{"formula": "Be7Cu16Si7SnSrTe32", "sg": "P-42m", "xc": "HSEsol", "density [g/cc]": 5.70, "energy above the convex hull of competing phases [meV/atom]": 36}
{"formula": "Pd3Tl", "sg": "Pmm2", "xc": "r2SCAN", "modulus of rigidity [GPa]": 37, "Young's modulus [GPa]": 102}
{"formula": "Be18ScHf17NbTe18", "sg": "Pmm2", "xc": "r2SCAN", "modulus of rigidity [GPa]": 31, "Young's modulus [GPa]": 77}
{"formula": "ZrBr2", "sg": "P-1", "case": "(110) surface", "xc": "r²SCAN+rVV10", "surface energy σ [J/m²]": 0.22}
{"formula": "C2GeSc6Se3", "sg": "C2/m", "xc": "r2SCAN", "modulus of rigidity [GPa]": 70, "Young's modulus [GPa]": 171}
{"formula": "Ca3N2", "sg": "C2/m", "xc": "r2SCAN", "surface energy weighted by Wulff facet area fractions [J/m²]": 0.66, "dominant facet family's share of the equilibrium crystal shape (ECS) area [%]": 44, "flatness of the crystal's equilibrium form": 1.86, "particle elongation (Gibbs–Wulff construction)": 1.11, "sphericity of the Wulff shape": 0.83, "energy of formation of a 5 nm nanocrystal [eV per atom]": -0.795}
{"formula": "(110)-oriented AgInS4Se2Sn2 surface", "sg": "I41/amd", "xc": "r2SCAN", "surface energy σ [J/m²]": 0.35}
{"formula": "Ti2TaGe2C2", "sg": "P-3m1", "xc": "r2SCAN", "bulk modulus B [GPa]": 181}
{"formula": "Li2S3Zn2", "sg": "P42/nmc", "xc": "r2SCAN", "total magnetic moment per atom [Bohr magnetons per atom]": 0.00}
{"formula": "Re2P", "sg": "Pnma", "case": "(013) surface", "xc": "r2SCAN", "workfunction [eV]": 4.72}
{"formula": "Ge3MoZr4", "sg": "I4/mcm", "xc": "LDA", "total magnetic moment per atom [Bohr magnetons per atom]": 0.00}
{"formula": "N5RbTi4", "sg": "R-3m", "xc": "r2SCAN", "formation enthalpy [eV per atom]": -1.57}
{"formula": "CaCr2O4", "sg": "Cmcm", "xc": "HSE06", "calculated Eg (direct) [eV]": 3.98, "density [g/cc]": 4.83, "energy above the convex hull of competing phases [meV/atom]": 64, "experimental value": "CaCr2O4 (phase not stated): density 4.8 g/cm³ (pycnometry)"}
{"formula": "(001)-oriented AlLi2O4Pr surface", "sg": "I-42m", "xc": "r2SCAN", "remark": "4f levels left out", "VBM depth below vacuum [eV]": 4.89}
{"formula": "AlF32Ga6In8Mo", "sg": "C2/m", "xc": "r2SCAN", "formation enthalpy [eV per atom]": -2.59}
{"formula": "AsCd2P3Si2", "sg": "C2", "xc": "a fit to the RPA's screening (on r²SCAN's bands)", "inverse screening length μ [Å⁻¹]": 1.23}